{"compound": "BSi2P(110) surface", "space_group": "I-42d", "system": "5.3 Å film", "method": "vdW-DF3-opt2", "remark": "doubtful: it includes the strain energy of another functional's geometry", "surface energy [J/m²]": 1.9}